Q: What does r2SCAN give for a H interstitial defect in Ni6 Pt1 Sb1 [Fm$\bar{3}$m] (remark: in a cell of 8 atoms)?
A: The E$_{b}$ of one added H atom is 0.04 eV and the volume change on inserting one H atom is 0.5 Å^3.

Task: estimate the PBEsol result for B-niobium pentoxide [C2/c].
Answer: ΔE$_{f}$ -2.70 eV atom⁻¹
As measured, Nb2O5 (high-temperature form, P2/m) has a formation enthalpy of -454 kcal/mol (298 K).

Task: estimate the r2SCAN result for AlCrO3 [R32].
Answer: mass density 4.65 g/cm^3, formation energy with respect to competing phases 23 meV per atom and crystal binding energy relative to isolated atoms 5.97 eV atom⁻¹

Task: estimate the r2SCAN+rVV10 result for In2 O5 Si1 [Pnnm].
Answer: compression modulus 116 GPa

Task: estimate the r2SCAN result for As1 Ca1 Ge16 Mg15 N31 [P1].
Answer: average volume per atom 12.2 Å^3/atom

Q: What does a calculation of effective masses (r2SCAN on HSE06's structure, without spin-orbit coupling) give for Bi6 Ca4 O13 [Amm2]?
A: The interband spacing to the next-higher band at the electron band edge is 0.72 eV, the smallest energy separation to the next band among states near the valence band maximum is 0.21 eV, the minimum eigenvalue of the hole effective-mass tensor is 0.88 mₑ, the hole effective mass in the heaviest direction is 2.88 mₑ, the magnitude of the exchange splitting of the valence band edge is 0.00 eV and the splitting between the top two valence bands at the VBM is 0.28 eV.

Q: What does r2SCAN+rVV10 give for Rb2Ge2SiO7 [Cc]?
A: The ΔE$_{f}$ is -2.24 eV atom⁻¹.

Q: What does r2SCAN+rVV10 give for Be5 Sb2 Te4 [I$\bar{4}$m2]?
A: The compression modulus is 60 GPa.